Calculated properties

At the r2SCAN+rVV10 level, Fr$_2$NaYbCl$_6$ (Fm$\bar{3}$m) shows a net magnetization of 0.00 μ_B/atom.
According to r2SCAN+rVV10 shifted to the HSE06 gap, Mo$_3$Se$_4$S$_2$ (P3m1) has a n$_∞$ of 3.54, an ε$_∞$ of 12.5, a refractive index n (λ = 589 nm) of 4.39, a long-wavelength birefringence of 0.806, an optical anisotropy Δn (589 nm) of 1.540 and an E$_{onset}$ (direct absorption, α = 1/μm) of 1.75 eV.